Simulation summary

ωB97M-V/SMD//B3LYP-D4 predicts that aqueous Zn(OH)(H2O)2-OZn(OH)(H2O)2 (before any attack on the bond shown by the dash) has a Wiberg bond index (WBI) for the Zn-O bond to the departing group of 0.16, an intrinsic atomic orbital (IAO) charge on the Zn center of 1.54 e, an IAO charge on the leaving O of -1.17 e, an orbital energy of the HOMO of -10.229 eV and an E$_{LUMO}$ (possibly a diffuse state) of 0.430 eV.